Calculated properties

C2 Li4 N3 P1 (space group Amm2, orthorhombic), under uniaxial strain of +2.4% in the [001] direction, other dimensions fixed by HSE06@PBE → theoretical electronic band gap 3.10 eV
ordered RbCl0.5Br0.5 (space group P4/mmm, tetragonal), biaxial ε_∥ = -1.5%, (001) plane by GGA-PBEsol → atomic volume 31.0 Å³/atom
Ca2 Cd1 Cl8 Sn1 (space group P4mm, tetragonal) by HSE06@PBE → theoretical electronic band gap 2.99 eV
As2 Ta1 (space group I4/mmm, tetragonal) by GGA-PBEsol → frequency of the lowest Γ-point optical mode (negative values denote imaginary frequencies) 165.2 cm-1
4H-Ge, +2.4% biaxial strain in (0001), no Poisson relaxation by Tersoff (force field) → strain energy 15.06 meV per atom, mean in-plane stress σ_∥ (positive = tensile) 4.206 GPa
Cs1 F6 K1 Sn1 (space group P3m1, trigonal) by GGA-PBEsol → theoretical electronic band gap 5.51 eV
TaGe (space group P63/mmc) by GGA-PBEsol → density 9.809 g cm⁻³, mean nearest-neighbour distance 2.529 angstrom, lattice parameter a 4.428 angstrom, lattice constant c 5.057 angstrom, mean bond length between the Ta site and its 4 nearest neighbours 2.542 angstrom
Cr1 La1 Zn4 (space group P-62m, hexagonal) by GGA-PBE → maximum local spin moment 3.380 Bohr magnetons
Hf2TiNbO8 (space group P2) by CHGNet 0.3.0 (machine-learned potential) → atomic volume 13.5 Å³/atom
tetragonal BiOCl (space group P4/nmm, tetragonal) by GW (G0W0@PBEsol) → theoretical electronic band gap 3.59 eV; vs experiment: band gap = 3.2 eV (indirect)
F6 Rb2 Tl1 W1 (space group Fm-3m, cubic) by GGA-PBEsol → lattice parameter a 9.291 angstrom, density 5.575 g cm⁻³, mean nearest-neighbour distance 2.338 angstrom
Ba1 O2 Se1 Zr1 (space group P4/mmm, tetragonal) by HSE06 → theoretical electronic band gap 2.85 eV
Fe1 Ga1 O6 Sb2 (space group R3, rhombohedral) by SevenNet-0 (machine-learned potential) → elastic stiffness coefficient c11 123.2 GPa, elastic stiffness coefficient c12 63.48 GPa, elastic stiffness coefficient c13 -6.95 GPa, elastic stiffness coefficient c33 82.73 GPa, elastic stiffness coefficient c44 2.54 GPa
ordered CdSe0.5Te0.5 (space group P3m1, trigonal) by GGA-PBEsol → density 5.734 g cm⁻³, mean nearest-neighbour distance 2.683 angstrom, lattice parameter a 4.450 angstrom, lattice constant c 7.284 angstrom, mean bond length between the Cd site and its 4 nearest neighbours 2.730 angstrom
AgHg2GaS4 (space group Pmn21) by PET-OMAD-S (machine-learned potential) (remark: without LO-TO splitting) → ω_max(Γ) 337 cm-1
O6 Pt3 Zn1 (space group Cmmm, orthorhombic) by r²SCAN → lattice parameter a 7.125 angstrom, unit-cell edge length b 9.959 angstrom, lattice constant c 3.183 angstrom, density 10.98 g cm⁻³, mean nearest-neighbour distance 2.016 angstrom, minimum first-shell coordination distance d_min of O 1.970 angstrom
cubic LaAlO3 (space group Pm-3m, cubic), uniaxial strain ∥ [001]: -3% by MS2 → strain energy 9.851 meV per atom, stress along the uniaxial loading direction (positive for tension) -9.804 GPa
InGaSb2 (space group P3m1) by r2SCAN+D4 → frequency of the lowest Γ-point optical mode (negative values denote imaginary frequencies) 35.61 cm-1
Mg3Al2O6 (space group R3m), -1.6% biaxial strain in the (0001) plane by GGA-PBEsol → lattice parameter a 3.098 angstrom, lattice constant c 40.85 angstrom, density 3.269 g cm⁻³, mean nearest-neighbour distance 1.910 angstrom, minimum first-shell coordination distance d_min of O 1.789 angstrom, longest center-to-vertex distance in the O coordination polyhedron 2.016 angstrom
Ce1 Cu1 Gd1 O4 (space group Cmcm, orthorhombic) by MACE-MPA-0 (machine-learned potential) → E_f -2.84 eV per atom
Al6 As2 P1 Sb3 (space group P3m1, trigonal), biaxial ε_∥ = +0.75%, (0001) plane by PBE0 → theoretical electronic band gap 1.75 eV
Ge1 Si5 W3 (space group Cm, monoclinic), [001]–[010] shear strain: +3% by GGA-PBEsol (remark: doubtful) → DOS within ~0.2 eV of E_F 0.121 states/eV per atom
Cu1 Ga1 S2 (space group P3m1, trigonal), +2% biaxial strain in (10-10), no Poisson relaxation by PET-OMAD-S (machine-learned potential) → strain energy 7.990 meV per atom, mean in-plane stress σ_∥ (positive = tensile) 3.264 GPa
Cd2 I1 P1 (space group R3m, rhombohedral) by PBE0@PBE → theoretical minimum direct band gap 1.490 eV